the InAl₂Sb₃(100) surface in C2 (20.0 Å thick film) was studied in HSE06, where its mean nearest-neighbour distance equals 2.688 angstrom, its height difference between the highest and lowest nuclei in the film equals 18.28 angstrom and its closest atom–atom distance equals 2.632 angstrom.
Within r²SCAN, the Ti₂Nb₂C₃N(112̄0) surface in R3̄m (7.7 Å thick film) is found to have a mean nearest-neighbour distance of 2.085 angstrom, a height difference between the highest and lowest nuclei in the film of 6.355 angstrom and a closest atom–atom distance of 1.998 angstrom.
Within HSE06+D3, a sheet of NiO2 in R-3m (4 layers) is found to have a mean nearest-neighbour distance of 1.846 angstrom, a vertical height h between the lowest and highest atoms of 15.67 angstrom and a mean spacing of neighbouring layers of 4.600 angstrom.
Within r²SCAN, the Zr₄Ag(110) surface in I4/m (15.1 Å thick film) is found to have a mean nearest-neighbour distance of 2.963 angstrom, a height difference between the highest and lowest nuclei in the film of 13.49 angstrom and a closest atom–atom distance of 2.844 angstrom.
Within r²SCAN, the (10-10) surface of LaPdPb in P-62m (20.1 Å film) is found to have a mean nearest-neighbour distance of 2.979 angstrom, a height difference between the highest and lowest nuclei in the film of 18.71 angstrom and a closest atom–atom distance of 2.878 angstrom.
Within HSE06, the ordered Mg₀.₂Cd₀.₈S(100) surface in I4̄m2 (4.1 Å thick film) is found to have a mean nearest-neighbour distance of 2.431 angstrom, a height difference between the highest and lowest nuclei in the film of 2.459 angstrom and a closest atom–atom distance of 2.364 angstrom.
Within r²SCAN, the RbVO₃(010) surface in Pbcm (11.3 Å thick film) is found to have a mean nearest-neighbour distance of 1.933 angstrom, a height difference between the highest and lowest nuclei in the film of 10.58 angstrom and a closest atom–atom distance of 1.632 angstrom.
The (001) surface of SnZnO2 in P-1 (22.2 Å film) was studied in PBEsol, where its mean nearest-neighbour distance equals 1.996 angstrom, its height difference between the highest and lowest nuclei in the film equals 21.58 angstrom and its closest atom–atom distance equals 1.909 angstrom.
Within r²SCAN, the Pd₅AgZn₄(110) surface in P4/mmm (8.2 Å thick film) is found to have a mean nearest-neighbour distance of 2.595 angstrom, a height difference between the highest and lowest nuclei in the film of 6.293 angstrom and a closest atom–atom distance of 2.509 angstrom.
the TaRu₅Si₄(110) surface in P4/mmm (8.2 Å thick film) was studied in r²SCAN, where its mean nearest-neighbour distance equals 2.493 angstrom, its height difference between the highest and lowest nuclei in the film equals 6.691 angstrom and its closest atom–atom distance equals 2.408 angstrom.
Within r²SCAN, the Pb₃Sn₂Se₂Te₃(110) surface in C2/m (8.3 Å thick film) is found to have a mean nearest-neighbour distance of 2.862 angstrom, a height difference between the highest and lowest nuclei in the film of 7.226 angstrom and a closest atom–atom distance of 2.789 angstrom.
the HfWO₄(110) surface in I4₁md (9.6 Å thick film) was studied in r²SCAN, where its mean nearest-neighbour distance equals 1.931 angstrom, its height difference between the highest and lowest nuclei in the film equals 9.518 angstrom and its closest atom–atom distance equals 1.816 angstrom.
the WIrO₄(010) surface in Cmmm (6.7 Å thick film) was studied in r²SCAN, where its mean nearest-neighbour distance equals 1.965 angstrom, its height difference between the highest and lowest nuclei in the film equals 5.955 angstrom and its closest atom–atom distance equals 1.932 angstrom.
the TaWN(100) surface in P4/nmm (4.6 Å thick film) was studied in r²SCAN, where its mean nearest-neighbour distance equals 2.045 angstrom, its height difference between the highest and lowest nuclei in the film equals 3.085 angstrom and its closest atom–atom distance equals 1.981 angstrom.
Within PBEsol, the (010) surface of Pb4SSeTe2 in Cm (6.6 Å film) is found to have a mean nearest-neighbour distance of 2.807 angstrom, a height difference between the highest and lowest nuclei in the film of 4.558 angstrom and a closest atom–atom distance of 2.518 angstrom.
The (11-20) surface of Y4PtZn2Al in R-3m (12.4 Å film) was studied in r²SCAN, where its mean nearest-neighbour distance equals 2.959 angstrom, its height difference between the highest and lowest nuclei in the film equals 10.24 angstrom and its closest atom–atom distance equals 2.779 angstrom.
Within HSE06, the Zn₂TaN₃(100) surface in Cmc2₁ (14.6 Å thick film) is found to have a mean nearest-neighbour distance of 1.941 angstrom, a height difference between the highest and lowest nuclei in the film of 12.92 angstrom and a closest atom–atom distance of 1.877 angstrom.
Within r²SCAN, the (100) surface of BaPtIn3 in I4mm (9.5 Å film) is found to have a mean nearest-neighbour distance of 2.855 angstrom, a height difference between the highest and lowest nuclei in the film of 7.604 angstrom and a closest atom–atom distance of 2.680 angstrom.
the Zr₂Ge(100) surface in P4/nmm (9.8 Å thick film) was studied in r²SCAN, where its mean nearest-neighbour distance equals 2.803 angstrom, its height difference between the highest and lowest nuclei in the film equals 8.367 angstrom and its closest atom–atom distance equals 2.725 angstrom.
Within r²SCAN, the LaRh₆In₅(010) surface in Cmmm (13.6 Å thick film) is found to have a mean nearest-neighbour distance of 2.760 angstrom, a height difference between the highest and lowest nuclei in the film of 11.86 angstrom and a closest atom–atom distance of 2.721 angstrom.
the Nb₂GaN(112̄0) surface in P6₃/mmc (7.8 Å thick film) was studied in PBEsol, where its mean nearest-neighbour distance equals 2.245 angstrom, its height difference between the highest and lowest nuclei in the film equals 6.452 angstrom and its closest atom–atom distance equals 1.989 angstrom.
Within r²SCAN, the (10-10) surface of Y3Ag3Si2Ge in P-62m (6.0 Å film) is found to have a mean nearest-neighbour distance of 2.728 angstrom, a height difference between the highest and lowest nuclei in the film of 4.888 angstrom and a closest atom–atom distance of 2.638 angstrom.
Within r²SCAN, the Mo₃Co₃Al₂(101̄0) surface in R32 (4.0 Å thick film) is found to have a mean nearest-neighbour distance of 2.357 angstrom, a height difference between the highest and lowest nuclei in the film of 2.566 angstrom and a closest atom–atom distance of 2.238 angstrom.
Within HSE06, the ordered Sc₀.₅In₀.₂₅Al₀.₂₅N(110) surface in P4/mmm (4.4 Å thick film) is found to have a mean nearest-neighbour distance of 2.075 angstrom, a height difference between the highest and lowest nuclei in the film of 2.330 angstrom and a closest atom–atom distance of 1.934 angstrom.
Within PBEsol, a (001) film of AuCuIn (about 14 Å thick (on the ordered crystal's own axes), with Pd for the outermost In) is found to have a mean nearest-neighbour distance of 2.634 angstrom, a vertical height h between the lowest and highest atoms of 10.12 angstrom and a nearest-neighbour separation between a substitutional atom and the host film of 2.584 angstrom.
The (001) surface of Mg5Pt6In in Immm (12.5 Å film) was studied in r²SCAN, where its mean nearest-neighbour distance equals 2.707 angstrom, its height difference between the highest and lowest nuclei in the film equals 11.00 angstrom and its closest atom–atom distance equals 2.619 angstrom.
Within r²SCAN, the CdSnAsSb(112̄0) surface in R3m (6.7 Å thick film) is found to have a mean nearest-neighbour distance of 2.640 angstrom, a height difference between the highest and lowest nuclei in the film of 4.971 angstrom and a closest atom–atom distance of 2.518 angstrom.
the Ni₂ZrGe₂(100) surface in P4/nmm (5.7 Å thick film) was studied in r²SCAN, where its mean nearest-neighbour distance equals 2.411 angstrom, its height difference between the highest and lowest nuclei in the film equals 4.696 angstrom and its closest atom–atom distance equals 2.258 angstrom.
the Al₃AsSb₂(101̄0) surface in P6₃mc (7.3 Å thick film) was studied in HSE06, where its mean nearest-neighbour distance equals 2.532 angstrom, its height difference between the highest and lowest nuclei in the film equals 5.587 angstrom and its closest atom–atom distance equals 2.363 angstrom.
A (100) film of SnTe5 (about 11 Å thick, with S for the outermost Te) was studied in PBEsol, where its mean nearest-neighbour distance equals 2.709 angstrom, its vertical height h between the lowest and highest atoms equals 7.714 angstrom and its nearest-neighbour separation between a substitutional atom and the host film equals 2.547 angstrom.
the ordered Sr₀.₅Ca₀.₅O(110) surface in P4/mmm (12.4 Å thick film) was studied in HSE06, where its mean nearest-neighbour distance equals 2.428 angstrom, its height difference between the highest and lowest nuclei in the film equals 10.12 angstrom and its closest atom–atom distance equals 2.316 angstrom.
Within r²SCAN, the Mg₆AuGa(100) surface in I4/mmm (7.4 Å thick film) is found to have a mean nearest-neighbour distance of 2.885 angstrom, a height difference between the highest and lowest nuclei in the film of 5.512 angstrom and a closest atom–atom distance of 2.770 angstrom.